Calculated properties

compound, symmetry, theory, min. optical phonon freq. at Γ (imag. as negative) [cm^-1], average κL at 300 K [W/m·K], lattice thermal conductivity perpendicular to the c axis at 300 K [W/m·K], lattice thermal conductivity parallel to c (300 K) [W/m·K], "κl,avg (300 K, no isotope scattering) [W/m·K]"
BeSnP2, I-42d, r2SCAN, 106.1, 35.11, 36.41, 32.52, 41.86